Q: What does RPBE + transition-state theory with r2SCAN vibrations give for Si3W5 in I4/mcm, tetragonal (stoichiometric crystal) (remark: the same calculation in r2SCAN missed its lab check on diffusion in compounds; leaves out a mechanism that could be faster; a lower path may exist)?
A: The E_a(W, ∥ c, 300 °C) for net transport, non-tracer is 3.08 eV, the lg D of W parallel to c at 100 °C, mass-transport diffusivity rather than tracer diffusivity, D in cm² s⁻¹ is -42.7, the lg D of W parallel to c at 300 °C, mass-transport diffusivity rather than tracer diffusivity, D in cm² s⁻¹ is -28.2 and the lg D of W parallel to c at 400 °C, mass-transport diffusivity rather than tracer diffusivity, D in cm² s⁻¹ is -24.2.